Relaxed structures from a DFT study of a Si vacancy near the interface of nitrided SiO2 on the polar faces of 4H-SiC

They can include metastable forms and reference structures, such as a clean host or a free molecule. Learned potentials proposed many of the starting structures, and made any amorphous part.

A periodic cell (C83H3N13O62Si121, charge +3, net moment 1 μB), relaxed in r2SCAN:
282
Lattice="11.0972 0 0 -0.4268 11.089 0 -0.4669 -0.38 26.8402" pbc="T T T"
C 7.971 0.724 0.545
C 3.255 7.272 0.642
C 0.216 7.94 0.644
C 2.008 2.078 0.715
C 6.304 6.531 0.741
C 10.109 2.961 0.794
N 4.99 1.402 0.927
C 1.194 5.066 0.863
N 8.368 8.809 0.891
N 5.39 9.596 0.869
N 2.44 10.284 0.944
N 10.53 10.995 0.901
N 7.075 3.632 0.973
N 4.171 4.298 0.976
N 9.225 5.848 1.008
Si 7.094 10.043 1.246
Si 9.706 1.163 1.302
Si 6.667 1.924 1.345
Si 5.017 7.904 1.287
Si 1.987 8.611 1.329
Si 10.034 9.326 1.286
Si 1.56 0.359 1.357
Si 3.736 2.604 1.358
Si 0.743 3.342 1.421
Si 8.756 4.153 1.423
Si 5.816 4.789 1.436
Si 2.92 5.507 1.429
Si 8.036 7.106 1.404
Si 4.13 10.796 1.362
Si -0.177 6.252 1.458
C 9.67 1.157 3.214
C 6.694 1.882 3.243
C 4.969 7.796 3.191
C 1.986 8.516 3.213
C 10.116 9.257 3.202
C 7.114 10.053 3.184
C 1.564 0.403 3.252
C 3.695 2.614 3.261
C 0.728 3.356 3.294
C 8.812 4.112 3.299
C 5.835 4.851 3.303
C 2.863 5.584 3.296
C -0.136 6.312 3.312
C 7.956 7.08 3.278
C 4.129 10.761 3.252
Si 8.82 10.516 3.841
Si 6.262 0.17 3.88
Si 3.274 0.896 3.891
Si 0.282 1.63 3.883
Si 8.388 2.377 3.889
Si 5.408 3.111 3.898
Si 2.435 3.849 3.912
Si 10.528 4.582 3.912
Si 7.535 5.35 3.92
Si 4.564 6.083 3.905
Si 1.575 6.808 3.903
Si 9.672 7.562 3.9
Si 6.685 8.328 3.859
Si 3.699 9.042 3.869
Si 0.707 9.77 3.866
C 6.262 0.166 5.786
C 3.279 0.897 5.787
C 0.285 1.635 5.785
C 8.396 2.378 5.789
C 5.414 3.119 5.792
C 2.43 3.862 5.804
C 10.522 4.607 5.802
C 7.534 5.353 5.803
C 4.562 6.091 5.797
C 1.572 6.821 5.798
C 9.668 7.569 5.789
C 6.677 8.31 5.769
C 3.697 9.034 5.776
C 0.713 9.758 5.766
C 8.823 10.508 5.755
Si 1.579 0.41 6.39
Si 9.675 1.139 6.397
Si 6.688 1.887 6.424
Si 3.698 2.617 6.412
Si 0.73 3.356 6.395
Si 8.808 4.113 6.403
Si 5.831 4.847 6.427
Si 2.86 5.592 6.417
Si -0.145 6.342 6.405
Si 7.96 7.076 6.417
Si 4.98 7.811 6.418
Si 1.997 8.545 6.424
Si 10.104 9.29 6.411
Si 7.113 10.026 6.406
Si 4.131 10.757 6.42
C 1.539 0.223 8.234
C 0.533 3.552 8.238
C 9.669 1.137 8.286
C 6.694 1.892 8.32
C 3.864 2.668 8.255
C 8.784 4.138 8.277
C 5.826 4.855 8.32
C 2.862 5.604 8.303
C -0.165 6.37 8.282
C 7.962 7.081 8.313
C 4.983 7.81 8.31
C 1.995 8.545 8.326
C 10.102 9.298 8.309
C 7.116 10.023 8.303
C 4.138 10.751 8.322
Si 7.967 0.65 8.947
Si 10.02 2.865 8.886
Si 1.153 5.187 8.904
Si 9.246 5.844 8.939
Si 8.397 8.805 8.945
Si -0.133 -0.057 8.969
Si 4.984 1.375 8.972
Si 7.101 3.621 8.959
Si 4.115 4.358 8.976
Si 6.257 6.577 8.95
Si 3.289 7.318 8.963
Si 0.283 8.076 8.964
Si 5.417 9.52 8.959
Si 2.45 10.274 8.987
C 10.03 2.879 10.736
C 7.986 0.657 10.838
C 1.141 5.178 10.764
C 9.258 5.839 10.845
C 6.263 6.569 10.842
C 8.411 8.81 10.836
C -0.108 -0.063 10.864
C 5 1.383 10.86
C 7.134 3.63 10.862
C 4.135 4.346 10.87
C 3.278 7.298 10.861
C 0.275 8.056 10.873
C 5.416 9.507 10.861
C 2.435 10.254 10.887
Si 0.646 3.436 11.013
C 1.977 2.156 11.285
Si 9.697 1.165 11.449
Si 7.97 7.086 11.435
Si 6.713 1.898 11.474
Si 3.76 2.62 11.535
Si 8.853 4.123 11.487
Si 5.85 4.849 11.49
Si 2.85 5.573 11.484
Si -0.15 6.326 11.509
Si 4.982 7.775 11.508
Si 1.988 8.517 11.501
Si 10.111 9.313 11.487
Si 7.119 10.025 11.474
Si 4.152 10.746 11.501
Si 1.593 0.363 11.58
C 1.284 2.821 12.531
C 9.75 1.204 13.329
C 6.742 1.904 13.34
C 7.981 7.089 13.292
C 3.81 2.609 13.449
C 8.93 4.111 13.448
C 5.895 4.842 13.393
C 2.828 5.508 13.387
C 4.968 7.73 13.428
C 1.983 8.481 13.381
C 10.121 9.341 13.391
C 7.132 10.031 13.358
C 4.169 10.72 13.388
C -0.137 6.297 13.463
C 1.627 0.341 13.59
Si 0.411 1.788 13.782
Si 2.31 3.719 13.765
Si 7.604 5.377 13.912
Si 9.639 7.644 13.948
Si 6.292 0.179 13.982
Si 8.449 2.381 13.972
Si 6.69 8.293 13.988
Si 3.697 8.992 13.953
Si 8.826 10.581 13.963
Si 3.378 0.882 14.073
Si 5.494 3.133 14.053
Si 4.549 5.964 14.07
Si 1.591 6.738 14.051
Si 0.728 9.707 14.12
Si 10.536 4.673 14.33
C 0.733 3.369 14.878
O 7.811 5.512 15.535
H 6.692 8.279 15.467
O 8.459 2.204 15.606
O 3.482 8.939 15.575
O 8.61 10.759 15.598
N 6.356 0.423 15.719
O 3.69 0.974 15.691
O 4.527 5.649 15.699
N 9.401 7.819 15.653
N 5.457 3.11 15.803
N 1.667 6.74 15.82
N 0.716 9.339 15.85
H 0.749 3.306 15.968
Si 7.976 0.763 16.236
O 10.357 5.372 16.188
Si 5.116 1.472 16.346
Si 2.139 8.389 16.293
Si 8.905 6.35 16.365
Si 10.438 8.722 16.716
Si 5.013 4.488 16.766
Si 0.62 6.155 17.058
O -0.121 7.472 17.63
O 6.105 5.184 17.744
O 7.97 0.858 17.811
O 3.902 3.898 17.833
O 8.346 6.568 17.819
O 2.528 8.308 17.819
O 9.781 9.593 17.891
O 4.972 1.52 17.957
O 1.032 5.506 18.501
Si 6.917 6.307 18.565
O 6.097 7.699 18.657
O 0.308 0.571 18.836
Si 4.009 2.566 18.779
O 2.55 1.904 18.962
Si 7.637 0.359 19.309
O 6.028 10.33 19.326
Si 10.023 10.414 19.265
Si 2.476 8.763 19.356
O 2.093 10.33 19.389
Si 1.753 0.662 19.579
Si 5.572 8.811 19.724
O 8.585 10.799 19.82
O 3.977 8.658 19.927
O 7.411 5.781 19.996
Si 0.646 6.271 19.969
O 1.413 7.718 20.02
O 10.118 6.153 20.108
O 7.418 1.701 20.173
O 4.616 2.827 20.241
O -0.365 9.745 20.595
Si 8.793 5.478 20.788
O 8.926 3.858 20.896
O 6.23 8.431 21.143
O 1.444 0.801 21.177
O 1.185 5.573 21.345
Si 7.919 2.676 21.377
Si 5.123 2.601 21.756
Si 0.217 10.63 21.85
O 6.549 3.351 21.939
O 5.399 1.046 22.148
O 7.582 10.414 22.188
O 8.591 6.118 22.251
O 8.66 1.814 22.534
Si 6.588 9.191 22.506
O 10.531 0.013 22.786
O 3.991 3.11 22.775
O 1.262 9.866 22.828
Si 1.295 5.748 22.947
Si 8.978 0.303 23.02
O 5.281 9.784 23.246
O 2.342 6.902 23.404
Si 5.261 0.216 23.529
Si 7.733 6.609 23.505
O 7.309 8.149 23.466
O 1.831 4.362 23.55
O 6.414 5.683 23.692
O -0.083 6.123 23.709
O 3.71 0.201 23.915
Si 3.182 3.651 24.045
Si 2.019 10.344 24.181
O 8.637 0.006 24.598
O 4.568 7.301 24.701
Si 2.975 7.518 24.742
O 6.135 0.852 24.764
O 4.188 4.675 24.806
Si 5.289 5.848 24.821
O 8.653 6.567 24.825
O 2.528 9.029 24.966
O 1.486 0.122 25.148
O 2.64 2.531 25.084
Si 10.137 6.048 25.057
O -0.07 2.162 25.207
O 8.249 2.381 25.348
Si 7.592 0.871 25.493
O 9.982 4.482 25.465
Si 1.407 1.653 25.671
Si 9.718 2.918 25.804
O 2.523 6.68 26.117
O -0.259 7.171 26.102
O 6.114 5.895 26.218
H 0.776 4.681 26.613

A periodic cell (C83H3N13O62Si121, charge +4), relaxed in r2SCAN:
282
Lattice="11.0972 0 0 -0.4268 11.089 0 -0.4669 -0.38 26.8402" pbc="T T T"
C 7.964 0.728 0.546
C 2.001 2.086 0.715
C 6.321 6.538 0.746
C 3.262 7.309 0.678
C 0.187 7.974 0.666
C 10.105 2.967 0.793
N 4.982 1.409 0.93
C 1.193 5.085 0.868
N 8.353 8.816 0.89
N 5.385 9.595 0.865
N 10.52 11.001 0.902
N 7.072 3.636 0.98
N 4.169 4.312 0.982
N 9.227 5.851 1.013
N 2.427 10.281 0.951
Si 5.005 7.877 1.246
Si 7.083 10.04 1.232
Si 1.551 0.355 1.333
Si 9.703 1.167 1.287
Si 6.662 1.93 1.331
Si 3.73 2.618 1.333
Si 1.97 8.578 1.303
Si 10.025 9.316 1.267
Si 4.12 10.785 1.335
Si 0.738 3.358 1.4
Si 8.754 4.163 1.409
Si 5.819 4.806 1.422
Si 2.921 5.543 1.412
Si -0.182 6.279 1.444
Si 8.026 7.104 1.385
C 9.66 1.167 3.22
C 6.684 1.888 3.248
C 4.971 7.799 3.189
C 1.971 8.529 3.228
C 10.106 9.273 3.21
C 7.109 10.059 3.184
C 4.126 10.759 3.241
C 1.553 0.412 3.255
C 3.685 2.623 3.266
C 0.716 3.369 3.295
C 8.804 4.12 3.301
C 5.829 4.854 3.309
C 2.856 5.592 3.304
C -0.144 6.324 3.318
C 7.956 7.089 3.277
Si 3.274 0.89 3.844
Si 0.272 1.643 3.849
Si 6.676 8.329 3.839
Si 3.693 9.031 3.838
Si 0.701 9.77 3.847
Si 8.816 10.518 3.827
Si 6.259 0.168 3.858
Si 8.38 2.386 3.874
Si 5.401 3.118 3.878
Si 2.42 3.862 3.881
Si 10.514 4.601 3.89
Si 7.528 5.364 3.905
Si 4.561 6.094 3.889
Si 1.566 6.822 3.89
Si 9.663 7.577 3.887
C 6.262 0.168 5.78
C 3.286 0.888 5.763
C 0.28 1.655 5.805
C 8.386 2.389 5.79
C 5.395 3.118 5.813
C 2.406 3.864 5.832
C 10.506 4.625 5.808
C 7.519 5.362 5.804
C 4.551 6.09 5.796
C 1.563 6.831 5.802
C 9.664 7.589 5.793
C 6.674 8.317 5.766
C 3.697 9.031 5.768
C 0.715 9.784 5.793
C 8.822 10.522 5.756
Si 1.585 0.424 6.293
Si 3.687 2.605 6.309
Si 0.672 3.4 6.33
Si 9.659 1.146 6.375
Si 6.685 1.881 6.404
Si 8.784 4.128 6.384
Si 5.817 4.855 6.414
Si 2.851 5.607 6.394
Si -0.158 6.367 6.386
Si 7.953 7.09 6.403
Si 4.981 7.812 6.4
Si 2.002 8.551 6.405
Si 10.099 9.309 6.402
Si 7.116 10.028 6.389
Si 4.146 10.739 6.388
C 1.712 0.585 8.334
C 9.721 1.176 8.271
C 6.688 1.896 8.312
C 3.54 2.486 8.342
C 8.784 4.154 8.266
C 5.784 4.808 8.318
C 2.83 5.553 8.289
C -0.177 6.375 8.273
C 7.958 7.089 8.31
C 4.979 7.79 8.303
C 1.996 8.556 8.321
C 10.15 9.352 8.311
C 7.137 10.033 8.296
C 4.162 10.728 8.314
C 2.455 1.7 8.503
Si 7.985 0.655 8.948
Si 10 2.918 8.861
Si 1.109 5.231 8.897
Si 9.23 5.863 8.936
Si 6.246 6.563 8.948
Si 8.418 8.822 8.943
Si -0.108 -0.018 8.981
Si 5.054 1.3 9.001
Si 7.102 3.621 8.96
Si 4.084 4.341 8.99
Si 3.287 7.308 8.964
Si 0.286 8.083 8.966
Si 5.448 9.492 8.957
Si 2.522 10.211 9.017
C 10.057 2.891 10.705
C 1.139 5.165 10.742
C 8.01 0.658 10.831
C 9.261 5.842 10.838
C 6.268 6.558 10.836
C 8.427 8.812 10.83
C -0.072 -0.058 10.856
C 5.021 1.373 10.862
C 7.152 3.624 10.857
C 4.138 4.317 10.862
C 3.284 7.281 10.854
C 0.285 8.046 10.869
C 5.433 9.496 10.857
C 2.451 10.239 10.891
Si 0.667 3.426 11.035
C 1.998 2.14 11.259
Si 9.722 1.169 11.442
Si 7.975 7.087 11.432
Si 6.74 1.897 11.483
Si 8.869 4.132 11.49
Si 5.865 4.838 11.489
Si 2.856 5.557 11.48
Si -0.155 6.321 11.514
Si 4.993 7.762 11.511
Si 1.995 8.496 11.51
Si 10.127 9.307 11.487
Si 7.139 10.021 11.475
Si 4.175 10.729 11.513
Si 1.621 0.361 11.61
Si 3.769 2.6 11.561
C 1.289 2.82 12.538
C 9.77 1.205 13.314
C 6.758 1.899 13.338
C 7.989 7.086 13.283
C 8.945 4.109 13.441
C 5.903 4.832 13.383
C 2.834 5.494 13.373
C 4.978 7.72 13.422
C 1.996 8.47 13.378
C 10.136 9.341 13.382
C 7.146 10.028 13.353
C 4.185 10.711 13.39
C 3.824 2.599 13.455
C -0.128 6.289 13.455
C 1.644 0.332 13.595
Si 0.43 1.784 13.791
Si 2.321 3.707 13.773
Si 7.614 5.373 13.905
Si 9.648 7.642 13.945
Si 6.31 0.175 13.989
Si 8.466 2.379 13.97
Si 6.702 8.288 13.987
Si 3.709 8.98 13.956
Si 8.84 10.58 13.959
Si 3.396 0.872 14.085
Si 5.51 3.126 14.063
Si 4.558 5.953 14.066
Si 1.599 6.727 14.052
Si 0.742 9.695 14.127
Si 10.544 4.678 14.364
C 0.748 3.362 14.886
O 7.817 5.51 15.523
H 6.698 8.279 15.465
O 8.48 2.202 15.599
N 9.404 7.821 15.642
O 3.491 8.926 15.572
O 8.63 10.764 15.588
N 6.375 0.421 15.716
O 3.71 0.962 15.694
O 4.525 5.631 15.685
N 5.473 3.103 15.802
N 1.677 6.723 15.812
N 0.729 9.321 15.845
H 0.769 3.296 15.976
Si 7.995 0.764 16.244
O 10.358 5.362 16.155
Si 2.151 8.371 16.298
Si 5.135 1.467 16.358
Si 8.904 6.354 16.362
Si 10.446 8.716 16.717
Si 5.017 4.481 16.771
Si 0.637 6.14 17.065
O -0.128 7.449 17.61
O 6.109 5.191 17.729
O 7.978 0.863 17.811
O 3.903 3.886 17.821
O 8.339 6.577 17.806
O 2.534 8.267 17.818
O 9.804 9.592 17.887
O 4.986 1.52 17.96
O 1.037 5.493 18.501
Si 6.912 6.313 18.567
O 6.087 7.701 18.649
O 0.291 0.58 18.845
Si 4.006 2.557 18.782
O 2.549 1.887 18.933
Si 7.63 0.352 19.312
O 2.071 10.314 19.337
O 6.012 10.333 19.303
Si 10.022 10.411 19.274
Si 2.469 8.751 19.354
Si 1.749 0.652 19.568
Si 5.565 8.815 19.721
O 8.569 10.764 19.804
O 3.969 8.662 19.923
O 7.412 5.776 19.984
Si 0.643 6.258 19.986
O 1.4 7.711 20.007
O 10.115 6.137 20.095
O 7.419 1.692 20.172
O 4.602 2.823 20.241
O -0.363 9.746 20.599
Si 8.79 5.469 20.788
O 8.918 3.849 20.886
O 6.234 8.443 21.131
O 1.472 0.784 21.168
Si 7.909 2.674 21.379
O 1.182 5.575 21.358
Si 5.11 2.605 21.761
O 6.537 3.355 21.927
Si 0.224 10.632 21.856
O 5.393 1.051 22.15
O 8.58 6.112 22.242
O 7.592 10.414 22.184
O 8.644 1.819 22.541
Si 6.594 9.193 22.503
O 10.536 0.042 22.774
O 3.971 3.113 22.77
O 1.256 9.862 22.838
Si 8.98 0.308 23.018
Si 1.287 5.755 22.968
O 5.286 9.787 23.239
O 2.346 6.898 23.418
Si 5.256 0.213 23.527
Si 7.716 6.598 23.497
O 7.314 8.146 23.454
O 1.811 4.359 23.562
O 6.387 5.687 23.674
O -0.1 6.132 23.709
O 3.706 0.197 23.915
Si 3.172 3.658 24.046
Si 2.022 10.331 24.191
O 8.64 0.011 24.597
O 4.569 7.305 24.726
O 6.129 0.851 24.766
O 4.183 4.67 24.805
Si 5.282 5.849 24.826
O 8.624 6.538 24.819
Si 2.968 7.498 24.776
O 2.536 9.025 24.975
O 2.638 2.532 25.088
Si 10.121 6.064 25.064
O 1.488 0.117 25.158
O -0.079 2.155 25.208
O 8.241 2.386 25.353
Si 7.588 0.875 25.484
O 9.984 4.486 25.469
Si 1.402 1.653 25.659
Si 9.713 2.928 25.793
O 2.496 6.674 26.119
O -0.297 7.156 26.111
O 6.125 5.851 26.213
H 0.771 4.713 26.617

A periodic cell (C83H3N13O62Si121, charge +4), relaxed in r2SCAN:
282
Lattice="11.0972 0 0 -0.4268 11.089 0 -0.4669 -0.38 26.8402" pbc="T T T"
C 7.964 0.723 0.547
C 0.213 7.928 0.647
C 2 2.077 0.72
C 6.298 6.52 0.741
C 3.24 7.267 0.651
C 10.103 2.959 0.797
N 4.979 1.399 0.939
C 1.185 5.059 0.871
N 8.37 8.805 0.904
N 5.384 9.595 0.872
N 10.524 10.992 0.915
N 7.065 3.626 0.979
N 4.159 4.291 0.987
N 9.216 5.843 1.014
N 2.431 10.283 0.957
Si 7.088 10.045 1.238
Si 9.698 1.165 1.3
Si 6.657 1.92 1.346
Si 5.013 7.902 1.282
Si 1.979 8.617 1.344
Si 10.03 9.33 1.298
Si 1.553 0.361 1.36
Si 3.723 2.599 1.363
Si 0.734 3.335 1.423
Si 8.746 4.146 1.422
Si 5.805 4.777 1.441
Si 2.908 5.496 1.437
Si 8.032 7.101 1.407
Si 4.123 10.793 1.361
Si -0.188 6.24 1.462
C 9.668 1.151 3.224
C 4.963 7.782 3.187
C 1.976 8.511 3.227
C 10.12 9.251 3.218
C 7.111 10.042 3.18
C 1.558 0.402 3.266
C 6.682 1.875 3.253
C 3.679 2.605 3.278
C 0.715 3.35 3.304
C 8.802 4.104 3.3
C 5.823 4.833 3.313
C 2.85 5.568 3.311
C -0.146 6.303 3.317
C 7.949 7.071 3.281
C 4.124 10.749 3.253
Si 8.814 10.51 3.838
Si 6.258 0.159 3.875
Si 3.269 0.884 3.894
Si 0.28 1.631 3.895
Si 8.378 2.371 3.886
Si 5.386 3.096 3.917
Si 2.414 3.831 3.93
Si 10.515 4.575 3.912
Si 7.522 5.339 3.918
Si 4.555 6.07 3.903
Si 1.565 6.799 3.904
Si 9.666 7.555 3.903
Si 6.678 8.319 3.857
Si 3.697 9.031 3.868
Si 0.707 9.778 3.893
C 8.824 10.493 5.748
C 6.265 0.144 5.779
C 3.286 0.87 5.787
C 0.288 1.637 5.827
C 8.386 2.364 5.784
C 5.374 3.09 5.83
C 10.504 4.603 5.804
C 7.515 5.339 5.801
C 4.552 6.069 5.791
C 1.564 6.81 5.798
C 9.663 7.567 5.791
C 6.671 8.294 5.765
C 3.698 9.01 5.771
C 0.724 9.782 5.814
C 2.397 3.835 5.858
Si 1.606 0.429 6.439
Si 9.666 1.12 6.379
Si 6.68 1.864 6.411
Si 0.661 3.383 6.419
Si 8.786 4.105 6.384
Si 5.812 4.824 6.424
Si 2.854 5.578 6.404
Si -0.157 6.339 6.389
Si 7.953 7.062 6.411
Si 4.978 7.784 6.412
Si 1.998 8.53 6.42
Si 10.107 9.286 6.413
Si 7.117 10.005 6.398
Si 4.141 10.725 6.407
Si 3.663 2.567 6.452
C 9.709 1.122 8.256
C 6.689 1.864 8.301
C 8.79 4.119 8.254
C 5.792 4.789 8.313
C 2.856 5.542 8.281
C -0.166 6.345 8.265
C 7.965 7.058 8.303
C 4.986 7.766 8.304
C 2.002 8.526 8.318
C 10.148 9.316 8.307
C 7.138 10 8.293
C 4.16 10.705 8.307
C 1.7 0.564 8.383
C 3.534 2.477 8.389
Si 10.002 2.86 8.824
Si 7.984 0.627 8.94
Si 7.1 3.59 8.939
Si 1.147 5.225 8.883
Si 9.242 5.827 8.928
Si 6.254 6.532 8.949
Si 8.424 8.79 8.944
Si -0.071 -0.046 8.973
Si 5.02 1.309 8.969
C 2.382 1.746 9.05
Si 4.089 4.28 8.988
Si 3.293 7.284 8.967
Si 0.292 8.057 8.96
Si 5.441 9.474 8.951
Si 2.487 10.216 8.989
C 2.137 1.99 10.511
C 10.122 2.831 10.646
C 1.177 5.088 10.7
C -0.09 -0.107 10.848
C 8.012 0.625 10.823
C 5.028 1.34 10.836
C 7.156 3.586 10.819
C 9.28 5.799 10.816
C 6.286 6.532 10.835
C 8.432 8.773 10.83
C 5.436 9.468 10.845
C 4.162 4.317 10.865
C 3.293 7.253 10.858
C 0.295 8.007 10.853
C 2.456 10.201 10.87
Si 0.785 3.291 11.037
Si 9.729 1.132 11.431
Si 3.751 2.585 11.446
Si 8.885 4.064 11.419
Si 7.999 7.043 11.443
Si 1.613 0.354 11.492
Si 6.73 1.863 11.454
Si 5.888 4.814 11.491
Si 2.866 5.527 11.493
Si -0.119 6.267 11.483
Si 5.003 7.737 11.507
Si 2.001 8.471 11.503
Si 10.13 9.266 11.491
Si 7.139 9.989 11.469
Si 4.171 10.703 11.488
C 0.818 3.252 12.77
C 9.756 1.159 13.314
C 6.717 1.868 13.309
C 3.716 2.578 13.339
C 8.942 4.024 13.318
C 8.022 7.04 13.297
C 7.136 9.992 13.346
C 5.935 4.81 13.388
C 2.846 5.476 13.411
C -0.096 6.22 13.413
C 4.993 7.701 13.417
C 1.994 8.457 13.371
C 10.137 9.293 13.384
C 4.171 10.688 13.361
C 1.629 0.391 13.462
Si -0.325 4.344 13.825
Si 0.392 1.81 13.856
Si 8.436 2.346 13.933
Si 2.244 3.705 13.853
Si 7.697 5.312 13.926
Si 6.282 0.147 13.976
Si 3.362 0.865 14.015
Si 5.449 3.111 14.005
Si 9.697 7.563 13.97
Si 6.722 8.246 13.993
Si 3.705 8.963 13.95
Si 8.827 10.541 13.959
Si 4.573 5.944 14.069
Si 1.588 6.713 14.099
Si 0.739 9.716 14.084
C 0.762 3.278 15.112
O 7.999 5.412 15.526
H 6.731 8.238 15.47
O 3.661 0.958 15.626
O 8.426 2.188 15.561
O 3.507 8.93 15.562
O 8.583 10.745 15.58
N 6.33 0.411 15.701
N 5.385 3.094 15.748
O 4.556 5.659 15.691
N 9.527 7.75 15.667
N 0.757 9.405 15.815
N 1.661 6.778 15.858
Si 7.955 0.758 16.223
H 0.72 3.272 16.199
Si 5.074 1.456 16.319
Si 2.159 8.423 16.321
Si 9.024 6.283 16.441
O 10.406 5.414 16.668
Si -0.61 8.758 16.715
Si 5.026 4.489 16.756
Si 0.64 6.227 17.194
O 6.146 5.176 17.704
O 0.057 7.661 17.714
O 7.94 0.879 17.792
O 3.923 3.919 17.828
O 8.26 6.734 17.753
O 2.615 8.399 17.836
O 9.77 9.672 17.828
O 4.921 1.517 17.923
Si 6.9 6.346 18.536
O 1.182 5.633 18.613
O 5.997 7.683 18.677
O 0.298 0.623 18.826
Si 4 2.586 18.774
O 2.525 1.973 18.971
Si 10.022 10.451 19.229
Si 7.636 0.382 19.302
O 6.036 10.345 19.322
Si 2.494 8.839 19.381
O 2.095 10.404 19.376
Si 1.736 0.72 19.578
Si 5.562 8.835 19.738
O 9.013 -0.266 19.799
O 7.453 5.814 19.948
Si 0.703 6.36 20.033
O 3.975 8.753 20.001
O 10.164 6.21 20.125
O 1.452 7.816 20.099
O 7.431 1.73 20.163
O 4.633 2.825 20.229
O -0.368 9.78 20.564
Si 8.822 5.523 20.764
O 8.939 3.9 20.891
O 6.259 8.447 21.14
O 1.427 0.837 21.179
Si 7.934 2.714 21.362
O 1.218 5.626 21.392
Si 5.134 2.621 21.748
Si 0.209 10.65 21.829
O 6.557 3.377 21.93
O 5.408 1.069 22.153
O 8.592 6.154 22.234
O 7.568 10.459 22.18
O 8.672 1.852 22.527
Si 6.597 9.219 22.499
O 10.527 0.021 22.78
O 3.999 3.134 22.772
O 1.254 9.884 22.817
Si 8.979 0.336 23.003
Si 1.32 5.77 22.983
O 5.282 9.795 23.244
O 2.379 6.913 23.437
Si 5.259 0.227 23.521
Si 7.739 6.646 23.487
O 7.329 8.19 23.471
O 1.837 4.378 23.59
O 6.411 5.73 23.689
O -0.062 6.151 23.738
O 3.707 0.212 23.907
Si 3.197 3.661 24.05
Si 2.013 10.357 24.166
O 8.641 0.036 24.588
O 6.123 0.86 24.773
O 4.201 4.687 24.819
Si 5.299 5.862 24.829
O 8.651 6.581 24.82
O 4.579 7.321 24.79
Si 2.987 7.546 24.769
O 2.522 9.052 24.978
O 1.486 0.132 25.149
O 2.655 2.54 25.097
Si 10.129 6.056 25.054
O -0.066 2.181 25.215
O 8.238 2.4 25.36
Si 7.586 0.885 25.479
O 9.976 4.496 25.482
Si 1.413 1.663 25.663
Si 9.714 2.927 25.801
O 2.499 6.695 26.137
O -0.27 7.189 26.118
O 6.131 5.873 26.233
H 0.766 4.673 26.62
